Simulation summary

We ran PBEsol on HSE06 geometries on a Na substitutional on Al in aluminum nitride (AlN) (charge +2, spin 1, about C3v symmetry, nucleus: Al with 4 N at 1.86 to 1.89 Å, 1.89 Å from the atom with the most spin, mean of 6 alike) (remark: the ground state is unsure; may be spin-contaminated; the isotropic part lacks core polarization) and found that its ²⁷Al isotropic hyperfine coupling constant is -11.3 MHz and its ²⁷Al anisotropic hyperfine constant b (A∥ = a + 2b) is 0.41 MHz.
We ran DFT-HSE06 on a pair made of a Hf substitutional on Al and a Si substitutional on Al in θ-alumina (charge +1, spin 1/2, on the Al site with 4 O at a mean 1.77 Å and the Al site with 6 O at a mean 1.93 Å, about Cs symmetry, nucleus: Al with 4 O at 1.76 to 1.79 Å, 2.99 Å from the atom with the most spin, mean of 2 alike) (remark: this charge is never the stable one; the isotropic part lacks core polarization) and found that its ²⁷Al isotropic hyperfine coupling constant is 11.7 MHz and its ²⁷Al anisotropic hyperfine constant b (A∥ = a + 2b) is 5.54 MHz.